BaMg5Sb4 in P-3m1; r2SCAN; net magnetization 0.00 μB per atom
PdFe3N in Pm-3m, #221; r2SCAN; net magnetization 1.76 μB per atom
PdOs2Ta6Se in P4/nmm, #129; PBE; net magnetization 0.00 μB per atom
BeCaAsH in P3m1, #156; PBE; net magnetization 0.00 μB per atom
FeNbN2 in P63/mmc; r2SCAN; net magnetization 0.00 μB per atom
CrMg4AsSe3 in P4/nmm, #129; r²SCAN+rVV10; net magnetization 0.00 μB per atom
Zr2CuNaF11 in P-1, #2; r2SCAN (remark: the magnetic order is undecided); net magnetization 0.07 μB per atom
B2SO6 in I-42d; PBE0; net magnetization 0.00 μB per atom
VCrCl4 in C2/c, #15; PBE+U; net magnetization 0.00 μB per atom
ScBa2RaS4F in I4/mcm, #140; r2SCAN; net magnetization 0.00 μB per atom
KNiCl3 (potassium nickel trichloride) in P6_3cm, #185; r²SCAN+U+rVV10; net magnetization 0.00 μB per atom
PdMn2Te3 in P-6m2, #187; r²SCAN+rVV10; net magnetization 0.00 μB per atom
SnSe (tin selenide) in P-3m1, #164; r²SCAN+rVV10; net magnetization 0.00 μB per atom
Zn2C in Fm-3m, #225; r2SCAN; net magnetization 0.00 μB per atom
CrCsO2 in I-4, #82; r2SCAN; net magnetization 0.75 μB per atom
Pd2PtF6 in P42/mnm; r2SCAN; net magnetization 0.00 μB per atom